Calculated properties

Within rev-vdW-DF2, atomic Cl adsorbed on Si-terminated IrSi(011) (axes b < a < c) precovered with 5.1 OH per nm² (1.57 nm² surface supercell) is found to have a shortest Cl–Ir bond length between adsorbate and surface of 2.49 angstrom.